First-principles data

| compound | space group | theory | volume at 300 K with vibrations by a learned potential [Å³ per atom] |
|---|---|---|---|
| GdMn2Na3O6 | P-1, #2 | a learned potential, at 300 K with vibrations, on a structure that the potential relaxed and DFT didn't | 12.17 |
| NbO4Sm | I4_1/amd, #141 | a learned potential, at 300 K with vibrations, on a structure that the potential relaxed and DFT didn't | 15.23 |